DFT results

cubic ScAl in Pm-3m, point defect In_{Al}, chemical-potential range limited by precipitation of the pure elements or by vacancies forming spontaneously, without other compounds as competing phases | RPBE on r2SCAN geometries (remark: not checked against measurements) | dissolution energy of In from bulk In (Sc-rich) -0.58 eV | dissolution energy of In from bulk In (Al-rich) 0.28 eV
CaF2 in Fm-3m, La on Ca's site next to a vacancy of F, in its lowest form at each charge | HSE06 (remark: not checked against measurements) | ΔV_rel (q = -1, EF = EV) 19.4 Å³ | relaxation volume ΔV_rel of the -1 charge state, Fermi energy at the conduction band edge 7.2 Å³
sublimation Al2(C17H32N3)2(OMe)2(Me)2(s) → Al2(C17H32N3)2(OMe)2(Me)2(g) (C17H32N3 has SMILES CCN(CC)C(=NC1CCCCC1)[N-]C1CCCCC1), molecular solid crystallizing in C2/c, primitive cell containing 2 formula units | rev-vdW-DF2 (remark: this method missed its lab check on differences between like compounds) | ΔZPE of sublimation -0.9 kJ/mol
tetragonal GeO2, point defect Pt_{Ge}, lowest formation energy configuration for each q | HSE06 (remark: the supercell may bias an open shell's anisotropy; not checked against measurements) | variation in defect formation energy with Fermi level at the top of the valence band, charge state +1, isotropic volume change of -1.5% 101 meV | variation in defect formation energy with Fermi level at the top of the valence band, charge state +1, isotropic volume change of +1.5% -96 meV | change in defect formation energy at -2% biaxial strain in the (001) plane for charge state +1, with the Fermi level at the VBM 58 meV | ΔEf (q = +1, EF = E_VBM) at -1% strain under uniaxial stress along [100] -2 meV | ΔEf (q = +1, EF = E_VBM) at +1% strain under uniaxial stress along [100] -14 meV